Relaxed structures from a DFT study of these cases:
- an O vacancy with added 2 F near the interface of SiO2 on Si(001) (model 3)
- an O vacancy near the interface of SiO2 on Si(001) (model 3)

They can include metastable forms and reference structures, such as a clean host or a free molecule. Learned potentials proposed many of the starting structures, and made any amorphous part.

A periodic cell (F2H6O68Si133), relaxed in r2SCAN:
209
Lattice="10.8886 0 0 0 10.8886 0 0.5359 0.1607 30.0152" pbc="T T T"
O 2.817 8.192 0.146
O 8.325 2.706 0.238
Si 4.402 4.108 0.632
Si 1.661 7.102 0.6
Si 3.936 9.314 0.621
Si 1.291 1.284 0.71
Si 9.143 9.098 0.737
Si 7.253 1.566 0.767
Si 9.44 3.775 0.825
Si 7.456 7.378 0.758
Si 2.822 5.412 1.843
Si 5.583 8.209 1.934
Si 2.837 0.036 1.962
Si 8.33 5.521 1.956
Si 0.096 8.209 1.961
Si 5.681 2.773 2.05
Si 8.305 10.845 2.088
Si 0.052 2.62 2.168
Si 4.234 1.386 3.321
Si 1.494 4.087 3.316
Si 4.228 6.763 3.254
Si 1.463 9.569 3.337
Si 6.993 4.166 3.388
Si 9.72 6.79 3.368
Si 6.847 9.565 3.401
Si 9.638 1.266 3.509
Si 2.859 8.155 4.625
Si 2.863 2.738 4.684
Si 8.301 2.739 4.747
Si 0.168 5.434 4.728
Si 5.568 5.469 4.712
Si 8.286 8.167 4.681
Si 5.538 0.041 4.756
Si 0.153 10.847 4.807
Si 1.511 1.376 6.084
Si 6.923 1.394 6.097
Si 4.221 4.093 6.063
Si 9.687 4.076 6.09
Si 1.527 6.816 6.054
Si 6.937 6.823 6.074
Si 4.181 9.518 6.054
Si 9.639 9.495 6.099
Si 5.571 2.745 7.445
Si 8.304 5.441 7.42
Si 2.875 5.457 7.427
Si 0.138 8.145 7.426
Si 5.566 8.186 7.426
Si 2.846 10.884 7.433
Si 8.294 10.901 7.435
Si 0.146 2.717 7.455
Si 4.212 1.367 8.776
Si 9.656 1.36 8.816
Si 1.523 4.081 8.785
Si 6.949 4.092 8.802
Si 4.225 6.818 8.808
Si 9.676 6.783 8.782
Si 1.477 9.525 8.793
Si 6.92 9.554 8.791
Si 11.048 5.424 10.133
Si 8.294 8.158 10.099
Si 5.558 10.925 10.149
Si 2.881 2.726 10.151
Si 8.291 2.726 10.181
Si 5.596 5.454 10.16
Si 2.847 8.182 10.161
Si 11.018 10.879 10.167
Si 1.528 1.353 11.499
Si 6.878 1.395 11.546
Si 4.252 4.079 11.525
Si 9.703 4.082 11.508
Si 1.505 6.776 11.508
Si 6.964 6.822 11.504
Si 9.624 9.497 11.482
Si 4.201 9.573 11.512
Si 11.066 2.7 12.845
Si 8.358 5.47 12.848
Si 10.966 8.098 12.824
Si 5.584 8.207 12.819
Si 8.215 10.833 12.81
Si 2.911 5.446 12.876
Si 2.862 10.919 12.922
Si 5.562 2.773 12.986
Si 9.625 1.289 14.057
Si 1.446 9.441 14.118
Si 1.533 4.087 14.212
Si 4.279 6.868 14.21
Si 7.045 4.181 14.264
Si 9.643 6.809 14.304
Si 6.882 9.517 14.265
Si 4.166 1.397 14.381
Si 10.903 10.741 15.398
Si 8.403 2.657 15.494
Si 2.832 8.18 15.508
Si 11.052 5.401 15.567
Si 5.824 5.778 15.615
Si 8.257 8.188 15.656
Si 5.59 10.902 15.684
Si 2.94 2.978 15.757
O 1.052 0.908 16.114
F 5.724 2.844 16.2
Si 4.738 4.09 16.657
Si 10.079 3.655 16.77
Si 1.681 6.644 16.846
Si 4.015 9.625 16.893
Si 9.404 9.755 16.92
Si 7.286 1.167 16.953
Si 0.773 2.022 17.261
O 2.266 2.675 17.269
Si 6.916 7.115 17.285
O 8.366 10.912 17.437
F 2.827 5.672 17.451
H 3.091 10.55 17.609
H 9.649 4.059 18.119
O 1.017 7.3 18.17
O 6.866 1.967 18.33
O 5.074 4.023 18.252
O 9.927 9.021 18.293
Si 5.37 8.526 18.401
O 11.167 1.203 18.563
Si 6.375 3.365 18.985
O 7.601 4.437 19.015
O 9.559 6.444 18.992
Si 10.581 7.709 18.988
Si 7.987 6.016 19.179
O 5.974 9.808 19.261
O 4.746 7.506 19.538
Si 10.909 1.224 20.155
O 9.324 1.163 20.526
O 5.879 3.075 20.476
O 11.043 8.126 20.479
O 0.672 2.59 20.684
O 4.661 0.763 20.813
O 7.713 6.351 20.76
Si 5.651 10.377 20.75
O 0.704 10.768 20.769
O 3.265 2.941 21.047
Si 4.547 7.646 21.147
Si 4.72 2.311 21.293
O 1.59 4.947 21.406
Si 10.945 9.435 21.429
O 7.041 10.857 21.394
O 3.018 7.254 21.495
Si 1.785 3.329 21.583
O 4.923 9.171 21.563
Si 8.594 0.241 21.654
O 9.367 9.708 21.697
O 5.49 6.644 21.985
Si 6.992 6.101 22.197
Si 2.321 6.057 22.329
O 6.982 4.54 22.656
O 5.197 2.5 22.833
O 0.811 9.158 22.822
O 8.735 0.98 23.075
O 1.511 2.816 23.087
O 3.468 5.235 23.123
O 1.331 6.67 23.443
O 7.671 6.961 23.391
Si 6.203 3.494 23.634
H 1.972 3.221 23.83
Si 0.658 8.037 23.974
O 10.002 7.729 24.236
Si 8.086 1.207 24.528
O 7.211 2.568 24.492
O 5.343 4.377 24.685
Si 3.915 5.119 24.661
Si 8.571 7.209 24.712
O 7.181 10.796 24.928
O 2.747 4.196 25.317
O 4.025 6.576 25.336
O 1.329 8.56 25.33
O 8.721 5.804 25.521
O 9.317 1.416 25.555
O 7.962 8.36 25.686
O 5.44 8.819 25.725
H 2.801 10.566 25.81
Si 6.885 9.547 25.929
O 0.756 2.683 26.167
Si 4.539 7.658 26.429
Si 2.134 9.42 26.438
Si 2.035 3.559 26.619
Si 10.157 2.23 26.662
O 9.356 3.605 26.997
Si 8.969 5.184 26.997
O 3.253 8.406 27.071
O 3.12 2.606 27.341
O 5.292 4.144 27.423
O 6.933 10.172 27.429
O 5.397 6.825 27.533
O 1.637 4.781 27.588
O 1.105 9.972 27.561
O 5.379 1.438 27.734
O 10.185 6.027 27.692
O 7.603 5.358 27.836
O 10.36 1.197 27.902
Si 4.572 2.809 28.016
Si 6.02 5.438 28.102
Si 6.154 0.224 28.491
Si 0.581 5.527 28.554
Si 11.027 10.766 28.584
O 9.916 9.735 29.174
O 1.377 6.728 29.285
H 7.703 7.305 29.339
O 5.096 10.186 29.296
O 7.215 0.922 29.483
O 4.419 3.1 29.604
O 10.917 4.443 29.608
H 2.339 2.373 29.715
O 5.761 5.353 29.707
O 0.952 0.322 29.905

A periodic cell (F2H6O68Si133, charge +1, net moment 1 μB), relaxed in r2SCAN:
209
Lattice="10.8886 0 0 0 10.8886 0 0.5359 0.1607 30.0152" pbc="T T T"
O 2.802 8.197 0.16
O 8.315 2.704 0.251
Si 4.388 4.104 0.614
Si 1.648 7.101 0.593
Si 3.922 9.32 0.621
Si 1.274 1.283 0.699
Si 9.126 9.1 0.728
Si 7.24 1.562 0.759
Si 9.431 3.778 0.821
Si 7.436 7.378 0.754
Si 2.814 5.412 1.851
Si 5.569 8.212 1.944
Si 2.819 0.041 1.97
Si 8.309 5.522 1.963
Si 0.077 8.211 1.966
Si 5.661 2.77 2.052
Si 8.293 10.844 2.098
Si 0.045 2.621 2.172
Si 4.217 1.389 3.326
Si 1.48 4.093 3.32
Si 4.21 6.768 3.258
Si 1.443 9.573 3.336
Si 6.968 4.167 3.387
Si 9.7 6.794 3.37
Si 6.832 9.569 3.408
Si 9.622 1.275 3.508
Si 2.84 8.162 4.643
Si 2.847 2.744 4.701
Si 0.15 5.441 4.739
Si 5.548 5.476 4.728
Si 8.27 8.17 4.699
Si 5.522 0.048 4.771
Si 8.279 2.746 4.764
Si 0.135 10.851 4.82
Si 1.492 1.38 6.093
Si 6.905 1.399 6.112
Si 4.202 4.101 6.078
Si 9.669 4.085 6.099
Si 1.502 6.825 6.064
Si 6.919 6.828 6.087
Si 4.163 9.526 6.065
Si 9.622 9.5 6.112
Si 8.287 5.448 7.445
Si 2.846 5.468 7.45
Si 5.545 8.193 7.447
Si 11.015 2.724 7.474
Si 5.554 2.756 7.474
Si 11.01 8.154 7.456
Si 2.83 10.893 7.458
Si 8.276 10.904 7.459
Si 4.191 1.382 8.801
Si 9.639 1.366 8.832
Si 1.495 4.092 8.806
Si 6.934 4.102 8.83
Si 4.197 6.829 8.821
Si 9.652 6.793 8.807
Si 1.462 9.537 8.817
Si 6.899 9.558 8.81
Si 8.266 8.163 10.136
Si 2.859 2.747 10.185
Si 8.279 2.726 10.215
Si 11.014 5.428 10.171
Si 5.564 5.466 10.183
Si 2.834 8.196 10.196
Si 5.544 10.937 10.178
Si 11.005 10.896 10.199
Si 1.508 1.381 11.533
Si 1.49 6.778 11.523
Si 6.915 6.831 11.533
Si 9.601 9.516 11.499
Si 4.194 9.593 11.544
Si 6.863 1.404 11.58
Si 4.234 4.096 11.562
Si 9.675 4.077 11.556
Si 10.942 8.104 12.819
Si 11.065 2.724 12.919
Si 8.257 5.425 12.873
Si 2.896 5.467 12.917
Si 5.568 8.235 12.88
Si 8.204 10.851 12.854
Si 2.872 0.08 12.95
Si 5.542 2.78 13.03
Si 9.587 1.326 14.114
Si 1.439 9.48 14.068
Si 9.571 6.786 14.226
Si 1.577 4.092 14.287
Si 4.248 6.895 14.257
Si 6.875 9.551 14.326
Si 6.952 4.168 14.374
Si 4.187 1.434 14.455
Si 10.917 10.748 15.377
Si 10.957 5.416 15.496
Si 2.795 8.263 15.502
Si 8.341 2.664 15.592
Si 8.255 8.135 15.634
Si 5.733 5.764 15.705
Si 5.587 10.947 15.781
Si 3.049 3.013 15.881
O 1.069 0.892 16.113
Si 1.528 6.733 16.723
Si 10.095 3.665 16.774
Si 4.008 9.632 16.941
Si 9.485 9.643 16.86
Si 4.608 4.305 17.034
Si 7.365 1.087 17.062
F 2.626 5.615 17.074
Si 0.782 2.007 17.258
O 2.288 2.624 17.327
Si 6.942 7.083 17.291
O 8.406 10.76 17.321
O 5.819 3.285 17.471
H 3.103 10.534 17.709
H 9.769 4.089 18.144
O 1.052 7.24 18.181
O 9.995 8.968 18.259
Si 5.409 8.508 18.404
O 11.107 1.203 18.541
F 4.242 4.819 18.509
O 7.307 1.716 18.586
Si 6.65 3.169 18.867
O 7.714 4.385 19.026
O 9.588 6.422 19.014
Si 10.623 7.672 19.002
Si 8.023 5.98 19.18
O 6.044 9.787 19.24
O 4.766 7.515 19.541
Si 10.89 1.231 20.144
O 5.736 3.159 20.175
O 11.091 8.116 20.478
O 9.32 1.172 20.559
O 0.647 2.612 20.638
O 4.69 0.792 20.652
O 7.688 6.362 20.73
Si 5.665 10.397 20.705
O 0.699 10.775 20.743
O 3.226 2.939 20.966
Si 4.704 2.347 21.114
Si 4.543 7.679 21.143
O 1.577 4.968 21.375
Si 10.948 9.437 21.406
O 7.029 10.874 21.407
Si 1.765 3.347 21.534
O 3.017 7.275 21.481
O 4.893 9.222 21.522
O 9.355 9.672 21.623
Si 8.593 0.212 21.651
O 5.494 6.707 22.008
Si 6.987 6.127 22.178
Si 2.31 6.075 22.302
O 5.251 2.519 22.631
O 6.973 4.557 22.597
O 0.786 9.184 22.817
O 1.504 2.823 23.037
O 8.775 0.884 23.1
O 3.452 5.242 23.093
O 1.324 6.691 23.419
O 7.697 6.957 23.374
Si 6.196 3.476 23.533
H 1.952 3.235 23.783
Si 0.654 8.054 23.963
O 10.007 7.739 24.26
O 7.194 2.537 24.387
Si 8.072 1.183 24.511
O 5.307 4.296 24.613
Si 3.908 5.093 24.623
Si 8.572 7.21 24.708
O 7.149 10.795 24.939
O 2.727 4.196 25.294
O 4.059 6.535 25.326
O 1.341 8.581 25.311
O 8.715 5.804 25.522
O 9.271 1.431 25.568
O 7.943 8.352 25.681
O 5.42 8.81 25.724
Si 6.864 9.537 25.926
H 2.827 10.565 25.856
O 0.741 2.676 26.151
Si 4.533 7.633 26.418
Si 2.14 9.41 26.442
Si 2.021 3.555 26.595
Si 10.142 2.23 26.655
O 9.359 3.611 27.013
Si 8.964 5.187 26.996
O 3.238 8.365 27.065
O 3.11 2.608 27.322
O 5.291 4.141 27.412
O 6.914 10.154 27.435
O 5.394 6.823 27.539
O 1.621 4.768 27.581
O 1.105 9.95 27.573
O 5.37 1.437 27.734
O 10.176 6.035 27.699
O 7.602 5.357 27.845
O 10.36 1.192 27.893
Si 4.56 2.81 27.996
Si 6.017 5.435 28.094
Si 6.142 0.22 28.482
Si 0.574 5.523 28.543
Si 11.021 10.76 28.573
O 9.902 9.737 29.174
O 1.377 6.72 29.283
H 7.677 7.303 29.339
O 5.08 10.196 29.305
O 7.203 0.916 29.483
O 4.398 3.103 29.59
O 10.909 4.452 29.616
H 2.324 2.374 29.707
O 5.755 5.347 29.705
O 0.935 0.318 29.908

A periodic cell (F2H6O68Si133, charge +2), relaxed in r2SCAN:
209
Lattice="10.8886 0 0 0 10.8886 0 0.5359 0.1607 30.0152" pbc="T T T"
O 8.331 2.696 0.25
O 2.815 8.187 0.151
Si 4.403 4.097 0.616
Si 1.659 7.094 0.582
Si 3.939 9.309 0.605
Si 1.282 1.277 0.701
Si 7.452 7.361 0.746
Si 9.136 9.085 0.717
Si 7.257 1.553 0.754
Si 9.446 3.77 0.816
Si 2.824 5.404 1.843
Si 5.585 8.197 1.932
Si 2.833 0.025 1.959
Si 8.326 5.51 1.961
Si 0.089 8.2 1.958
Si 5.678 2.759 2.05
Si 8.307 10.829 2.087
Si 0.063 2.62 2.171
Si 4.226 6.754 3.245
Si 4.233 1.372 3.316
Si 1.498 4.085 3.317
Si 1.461 9.555 3.328
Si 6.987 4.152 3.384
Si 9.72 6.782 3.365
Si 6.848 9.551 3.397
Si 9.639 1.26 3.494
Si 2.859 8.14 4.63
Si 2.864 2.728 4.688
Si 0.169 5.425 4.734
Si 5.565 5.46 4.716
Si 8.286 8.154 4.687
Si 5.538 0.028 4.757
Si 8.297 2.723 4.75
Si 0.15 10.834 4.804
Si 1.507 1.363 6.076
Si 6.921 1.378 6.1
Si 4.219 4.083 6.066
Si 9.683 4.065 6.085
Si 1.527 6.803 6.061
Si 6.934 6.811 6.073
Si 4.179 9.504 6.05
Si 9.636 9.485 6.099
Si 2.873 5.439 7.448
Si 8.302 5.425 7.421
Si 0.141 8.136 7.427
Si 5.561 8.171 7.428
Si 2.843 10.871 7.43
Si 8.291 10.885 7.447
Si 0.141 2.7 7.454
Si 5.573 2.735 7.452
Si 4.2 1.359 8.77
Si 9.653 1.352 8.822
Si 1.502 4.064 8.792
Si 6.948 4.084 8.807
Si 4.228 6.807 8.819
Si 9.671 6.774 8.775
Si 1.475 9.517 8.791
Si 6.908 9.537 8.795
Si 11.029 5.41 10.141
Si 8.291 8.139 10.092
Si 5.549 10.919 10.147
Si 2.87 2.704 10.16
Si 8.293 2.721 10.191
Si 5.606 5.443 10.176
Si 2.842 8.175 10.164
Si 11.015 10.863 10.174
Si 1.508 1.341 11.513
Si 6.877 1.383 11.539
Si 4.239 4.069 11.516
Si 9.687 4.077 11.538
Si 1.497 6.764 11.497
Si 6.988 6.802 11.528
Si 9.608 9.477 11.473
Si 4.192 9.57 11.515
Si 10.942 8.067 12.807
Si 5.614 8.225 12.796
Si 8.212 10.822 12.801
Si 11.055 2.693 12.864
Si 2.906 5.44 12.859
Si 8.355 5.447 12.927
Si 2.861 10.905 12.947
Si 5.553 2.761 12.969
Si 9.583 1.297 14.06
Si 1.368 9.443 14.1
Si 1.574 4.055 14.208
Si 4.277 6.875 14.166
Si 6.965 4.149 14.31
Si 6.886 9.52 14.274
Si 4.212 1.383 14.379
Si 9.673 6.809 14.364
Si 2.889 8.273 15.363
Si 10.877 10.768 15.405
Si 8.313 2.627 15.496
Si 11.08 5.322 15.586
Si 5.826 5.82 15.612
Si 3.011 2.934 15.725
Si 8.27 8.207 15.676
Si 5.564 10.879 15.704
O 1.079 0.89 16.104
Si 10.031 3.566 16.738
Si 4.402 4.489 16.717
Si 3.947 9.608 16.896
Si 9.411 9.779 16.939
Si 7.242 1.137 16.951
O 2.314 2.651 17.223
Si 0.807 2.003 17.259
Si 6.918 7.15 17.288
F 3.092 5.705 17.405
Si 1.379 5.856 17.515
O 8.345 10.919 17.453
H 3.007 10.532 17.586
O 5.041 3.985 18.096
H 9.6 4.014 18.07
O 6.766 2.002 18.249
O 1.066 7.267 18.207
O 10.003 9.046 18.279
Si 5.342 8.536 18.397
O 0.338 1.215 18.58
F 1.2 4.737 18.618
Si 6.329 3.405 18.917
O 7.551 4.475 18.919
O 9.568 6.472 18.946
Si 10.603 7.735 19.016
Si 7.994 6.035 19.166
O 5.933 9.835 19.217
O 4.734 7.502 19.519
Si 10.918 1.229 20.174
O 5.802 3.162 20.395
O 9.32 1.142 20.487
O 11.052 8.139 20.5
O 0.638 2.601 20.724
O 7.736 6.334 20.741
Si 5.632 10.404 20.724
O 4.67 0.808 20.761
O 0.71 10.773 20.784
O 3.233 2.962 21.026
Si 4.539 7.657 21.14
Si 4.696 2.352 21.26
O 7.04 10.847 21.344
O 1.563 4.954 21.473
O 3.019 7.237 21.478
O 4.888 9.198 21.518
Si 10.949 9.449 21.462
Si 8.588 0.237 21.634
Si 1.763 3.335 21.615
O 9.365 9.706 21.693
O 5.518 6.68 21.957
Si 7.008 6.11 22.192
Si 2.334 6.062 22.363
O 6.983 4.548 22.634
O 5.214 2.522 22.782
O 0.814 9.168 22.847
O 8.721 0.986 23.045
O 1.536 2.784 23.11
O 3.503 5.244 23.124
O 7.698 6.967 23.373
O 1.384 6.7 23.491
Si 6.211 3.499 23.618
H 1.986 3.196 23.855
Si 0.673 8.052 24.01
O 10.021 7.711 24.245
Si 8.088 1.203 24.51
O 7.211 2.564 24.469
O 5.356 4.367 24.682
Si 3.93 5.112 24.669
Si 8.583 7.205 24.71
O 7.186 10.791 24.911
O 2.757 4.186 25.311
O 4.037 6.565 25.352
O 1.321 8.596 25.365
O 9.323 1.412 25.531
O 8.709 5.795 25.515
O 7.971 8.358 25.675
O 5.448 8.813 25.717
H 2.825 10.583 25.843
Si 6.891 9.544 25.914
O 0.759 2.675 26.157
Si 4.551 7.656 26.434
Si 2.156 9.436 26.465
Si 10.159 2.222 26.643
Si 2.037 3.549 26.61
O 9.358 3.595 26.99
Si 8.966 5.172 26.987
O 3.269 8.407 27.083
O 3.117 2.596 27.339
O 5.283 4.146 27.425
O 6.939 10.169 27.417
O 5.412 6.83 27.544
O 1.638 4.769 27.584
O 1.144 9.981 27.609
O 5.385 1.438 27.733
O 10.182 6.018 27.684
O 7.607 5.341 27.841
O 10.355 1.188 27.888
Si 4.57 2.804 28.007
Si 6.024 5.435 28.097
Si 6.159 0.218 28.475
Si 0.58 5.52 28.537
Si 11.02 10.768 28.585
O 9.908 9.723 29.163
O 1.377 6.722 29.276
H 7.698 7.279 29.331
O 5.103 10.181 29.292
O 7.219 0.908 29.48
O 4.414 3.089 29.602
O 10.919 4.448 29.611
H 2.338 2.348 29.694
O 5.766 5.345 29.709
O 0.895 0.33 29.941

A periodic cell (F2H6O68Si133, charge +2), relaxed in r2SCAN:
209
Lattice="10.8886 0 0 0 10.8886 0 0.5359 0.1607 30.0152" pbc="T T T"
O 2.812 8.194 0.144
O 8.319 2.71 0.232
Si 4.395 4.111 0.623
Si 1.657 7.104 0.591
Si 3.932 9.316 0.61
Si 1.287 1.283 0.706
Si 7.449 7.378 0.747
Si 9.135 9.1 0.726
Si 7.248 1.57 0.758
Si 9.439 3.776 0.811
Si 2.814 5.414 1.837
Si 8.323 5.521 1.946
Si 5.576 8.208 1.925
Si 2.834 0.036 1.956
Si 5.674 2.775 2.044
Si 0.087 8.211 1.952
Si 8.296 10.846 2.08
Si 0.043 2.62 2.161
Si 4.218 6.764 3.246
Si 4.226 1.386 3.313
Si 1.482 4.088 3.306
Si 1.454 9.571 3.329
Si 6.983 4.17 3.382
Si 9.71 6.792 3.357
Si 6.836 9.566 3.39
Si 9.627 1.269 3.501
Si 2.847 8.154 4.617
Si 5.526 0.039 4.748
Si 2.846 2.734 4.672
Si 8.287 2.74 4.74
Si 0.154 5.433 4.718
Si 5.554 5.471 4.707
Si 8.273 8.167 4.669
Si 0.141 10.849 4.799
Si 4.197 4.09 6.048
Si 1.513 6.814 6.043
Si 4.168 9.516 6.046
Si 1.495 1.377 6.08
Si 6.908 1.393 6.088
Si 9.672 4.078 6.083
Si 6.925 6.827 6.066
Si 9.623 9.496 6.086
Si 5.545 2.745 7.426
Si 2.851 5.449 7.419
Si 8.288 5.443 7.414
Si 11.008 8.143 7.409
Si 5.552 8.185 7.422
Si 2.83 10.879 7.425
Si 8.277 10.897 7.425
Si 11.015 2.719 7.452
Si 4.191 1.369 8.764
Si 9.631 1.36 8.807
Si 1.492 4.087 8.792
Si 6.916 4.094 8.78
Si 4.21 6.802 8.791
Si 9.659 6.792 8.776
Si 1.461 9.511 8.778
Si 6.907 9.554 8.79
Si 2.86 2.725 10.143
Si 11.014 5.437 10.146
Si 2.827 8.151 10.139
Si 8.278 8.156 10.104
Si 5.541 10.934 10.139
Si 10.996 10.865 10.144
Si 8.243 2.727 10.155
Si 5.579 5.449 10.161
Si 1.495 1.345 11.47
Si 4.227 4.077 11.525
Si 9.615 4.103 11.484
Si 1.496 6.771 11.528
Si 6.945 6.817 11.513
Si 4.193 9.541 11.461
Si 9.608 9.503 11.481
Si 6.849 1.41 11.551
Si 10.98 2.702 12.757
Si 10.955 8.108 12.828
Si 5.58 8.221 12.813
Si 8.193 10.848 12.8
Si 2.844 10.868 12.848
Si 2.893 5.417 12.903
Si 8.293 5.46 12.906
Si 5.519 2.779 13.01
Si 9.57 1.341 14.042
Si 1.464 3.997 14.146
Si 1.432 9.466 14.124
Si 4.284 6.874 14.204
Si 4.183 1.273 14.313
Si 9.647 6.814 14.307
Si 6.895 9.528 14.262
Si 6.952 4.184 14.363
Si 10.942 10.873 15.358
Si 8.362 2.691 15.533
Si 11.037 5.333 15.549
Si 2.868 8.221 15.498
Si 2.513 2.401 15.554
Si 8.36 8.293 15.648
Si 5.911 5.95 15.683
Si 5.59 10.889 15.702
F 4.014 3.739 15.87
O 1.121 1.2 15.978
Si 1.597 6.715 16.732
Si 7.272 1.179 16.945
Si 10.014 3.704 16.864
Si 4.006 9.647 16.934
Si 9.499 9.871 16.935
Si 4.501 4.814 16.998
O 2.296 2.738 17.209
Si 7.025 7.285 17.316
Si 0.766 2.151 17.369
F 3.038 5.527 17.43
O 8.387 10.966 17.458
H 3.049 10.582 17.597
O 6.772 2.06 18.226
H 9.612 4.132 18.208
O 1.08 7.218 18.165
O 10.074 9.058 18.237
O 5.009 4.033 18.271
Si 5.402 8.595 18.431
O 0.349 1.141 18.538
O 7.542 4.538 18.938
Si 6.364 3.426 18.981
O 9.59 6.498 18.977
Si 10.649 7.731 18.988
Si 8.012 6.094 19.201
O 5.983 9.887 19.261
O 4.801 7.526 19.527
Si 10.975 1.222 20.162
O 9.389 1.182 20.518
O 5.916 3.096 20.462
O 11.129 8.158 20.455
O 0.754 2.62 20.574
O 4.69 0.793 20.838
O 7.773 6.361 20.781
Si 5.685 10.416 20.78
O 0.775 10.783 20.78
O 3.315 2.989 21.006
Si 4.588 7.658 21.154
Si 4.752 2.344 21.308
O 1.628 4.977 21.372
Si 11.002 9.449 21.442
O 7.095 10.891 21.37
Si 1.827 3.362 21.542
O 3.058 7.265 21.474
O 4.974 9.183 21.556
O 9.417 9.72 21.649
Si 8.648 0.258 21.657
O 5.531 6.64 21.956
Si 7.031 6.111 22.225
Si 2.356 6.073 22.327
O 7.022 4.548 22.657
O 5.226 2.534 22.834
O 0.843 9.164 22.834
O 1.519 2.805 23.017
O 8.783 0.982 23.076
O 3.497 5.242 23.111
O 1.357 6.683 23.424
O 7.685 6.987 23.405
Si 6.239 3.514 23.653
H 1.933 3.194 23.797
Si 0.679 8.037 23.991
O 10.021 7.725 24.218
Si 8.114 1.201 24.533
O 7.244 2.568 24.482
O 5.37 4.4 24.685
Si 3.928 5.122 24.664
Si 8.594 7.22 24.732
O 7.2 10.792 24.904
O 2.758 4.187 25.292
O 4.025 6.582 25.329
O 1.344 8.553 25.344
O 8.73 5.808 25.522
O 9.336 1.404 25.561
O 7.996 8.378 25.696
O 5.466 8.809 25.701
H 2.797 10.575 25.805
Si 6.899 9.552 25.923
O 0.761 2.689 26.138
Si 4.555 7.662 26.422
Si 2.149 9.428 26.448
Si 2.038 3.563 26.604
Si 10.173 2.232 26.663
O 9.366 3.604 26.991
Si 8.972 5.181 27
O 3.279 8.422 27.068
O 3.113 2.611 27.335
O 5.28 4.149 27.418
O 6.931 10.187 27.416
O 5.411 6.827 27.523
O 1.632 4.79 27.563
O 1.117 9.969 27.571
O 5.372 1.443 27.73
O 10.18 6.031 27.697
O 7.602 5.346 27.833
O 10.387 1.208 27.906
Si 4.563 2.812 28.012
Si 6.019 5.437 28.097
Si 6.149 0.23 28.483
Si 0.584 5.527 28.544
Si 11.033 10.766 28.586
O 9.911 9.741 29.168
O 1.381 6.726 29.278
H 7.693 7.302 29.331
O 5.096 10.187 29.29
O 7.208 0.925 29.479
O 4.409 3.102 29.601
O 10.925 4.441 29.603
H 2.331 2.372 29.709
O 5.757 5.355 29.704
O 0.948 0.311 29.92
